Sc₂HfZr (space group R3m) by r²SCAN -> unscreened plasma energy of free electrons 2.95 eV, least unscreened plasma energy over polarisations 2.23 eV, lowest plasmon 14.93 eV, plasmonic quality −ε1/ε2 at 633 nm 0.22, sunlight absorbed by an opaque piece 41 %, daylight through a 10 nm film 27 %
RaPaO₂N (space group P4/mmm) by r²SCAN -> electron density of states mass 6.8 m_e, effective density of conduction states at 300 K 4.4e+20 per cm³, distance to the next conduction band 0.19 eV, hole mass 0.94 m_e, hole density of states mass 1.5 m_e, effective density of valence states at 300 K 4.7e+19 per cm³
TiAl (space group Pnma) by r²SCAN -> net moment 0.00 μB/atom
ZrCo₄Sn (space group F4̄3m) by r²SCAN -> site moments (Zr) -0.39 μB, site moments (Co) 1.74 μB, site moments (Sn) 0.06 μB
WCoB (space group P2₁/m) by r²SCAN -> nearest neighbours (Co–B) 2.07 Å, nearest neighbours (W–B) 2.34 Å
Pd₃InP (space group P1) by HSE06 -> calculated band gap with spin-orbit coupling 0.00 eV
Cs2IrOCl5 (space group Cmcm) by r2SCAN+rVV10 shifted to the HSE06 gap -> refractive index at long wavelengths 1.90, electronic permittivity 3.59, refractive index at 589 nm 1.96, birefringence at long wavelengths 0.066, birefringence at 589 nm 0.099, Abbe number 15
Ac₃Pa₂N₅S₂ (space group I4/mmm) by r²SCAN -> mean Bader basin volume (Ac) 24.0 Å³, mean Bader basin volume (Pa) 15.9 Å³, mean Bader basin volume (N) 15.7 Å³, mean Bader basin volume (S) 29.6 Å³
C₈H₅FeNO₂S (space group P2₁/m) by r2SCAN+rVV10 -> elastic constant (C44) 5.7 GPa, elastic constant (C55) 6.2 GPa, elastic constant (C66) 3.7 GPa, elastic constant (C15) 2.3 GPa, elastic constant (C25) -1.4 GPa, elastic constant (C35) 1.3 GPa
C₁₅H₁₇N₃ (space group P1̄) by r2SCAN+rVV10 shifted to the HSE06 gap -> refractive index at long wavelengths 1.80, electronic permittivity 3.24, refractive index at 589 nm 1.86, birefringence at long wavelengths 0.269, birefringence at 589 nm 0.322, Abbe number 17
Na2Mn2VSe4 (space group C2/m) by r²SCAN -> distance to the next valence band of its spin 0.08 eV
TiNiP (space group P-62m) by r²SCAN -> electrons per atom (filled shells, Ti 3d) 3.1, band centre from the Fermi level (filled shells, Ti 3d) -2.63 eV, electrons per atom (filled shells, Ni 3d) 8.8, band centre from the Fermi level (filled shells, Ni 3d) -2.75 eV, electrons per atom (filled shells, P 3p) 3.9, band centre from the Fermi level (filled shells, P 3p) -5.33 eV